1. AuCuO (P21/m), -0.5% biaxial strain in the (100) plane: SCAN+rVV10 computed smallest direct gap 0.428 eV
2. SnAs4Se7 (P-3m1, #164), uniaxial [11-20] strain of +2.4%: rev-vdW-DF2 volume 23.8 Å³ per atom
3. TaMnCoAl (F-43m), +1.6% biaxial strain in the (110) plane: hybrid DFT (HSE06) volume 13.0 Å³ per atom
4. PdNiSrSi (P6_3mc, #186): PET-OMat-S (machine-learned potential) elastic Debye temperature 252.7 K